Calculations on CHC adsorbed on Ru(0001) already carrying 3.9 CO adsorbates per square nanometre (in-plane cell area 1.02 nm²) with rev-vdW-DF2 yield a d(C_ads–Ru_surf), shortest of 1.97 Å, a d_C–C of the adsorbed species of 1.40 Å and a carbon–hydrogen bond length in the adsorbate of 1.09 Å.